* a-InGaZnO4 (cooling rate 270 K/ps), Ga atom (bonded to 4 O; 2.63 Å from the defect) at interstitial H (charge +1; as a hydroxyl; nearest metals Zn at 2.4 Å, Zn at 2.5 Å, Ga at 2.6 Å, In at 2.8 Å and Zn at 2.8 Å): r2SCAN (remark: such values missed their lab check; a learned potential made the glass; includes a lasting rearrangement of the glass) quadrupole coupling C_Q of ⁷¹Ga -12.8 MHz, field-gradient asymmetry η 0.54